Simulation summary

With DFT (LDA), we obtain for polar orthorhombic ZrO2 (S.G. 29, Pca21), 3.12% O site vacancies, uncompensated ((111) film at -2% biaxial strain, Zr32O62 cell, lowest unconstrained path found for polarization reversal in 32 formula units) (remark: not checked against measurements; the path passes a structure below both polar states; a path that begins at a vacancy wasn't tried) a switching barrier of 20.0 meV per formula unit. Calculations on thermal ALD of Ir on Ir(100) using Ir(acac)(CO)2 and O2 (doses: 10 Pa for 2 s then 100 Pa for 10 s, with 5 s purges, acac: acetylacetonate) with a mean-field microkinetic model on optB88-vdW//rev-vdW-DF2 (worse than guessing on published processes) (remark: this model missed its lab check; the model has no sink for the precursor's carbon, so any that stays limits growth; no sign that the precursor is stable; near this end, the outcome rests on a by-product's vapour pressure, which is very unsure) yield a highest temperature of the ALD window (scanned from 50 to 400 °C) of 400 °C. Calculations on Pca2₁ Hf0.25Zr0.75O2 with 12.5% Sc on cation sites, compensated by vacancies on 3.12% of O sites (stress-free, Zr21Hf7Sc4O62 SQS supercell, one configuration) with DFT-r2SCAN (remark: not checked against measurements) yield a Hill bulk modulus of 198 GPa and a Hill shear modulus of 85 GPa. Calculations on gaseous NbF5(NCMe) (name: (acetonitrile)pentafluoroniobium) with ωB97M-V//ωB97X-D3(BJ) yield a change in the cation's energy on relaxing from the neutral's geometry (the cation is rearranged) of -1.81 eV and a change in the anion's energy on relaxing from the neutral's geometry (the anion is in loosely held pieces) of -1.12 eV.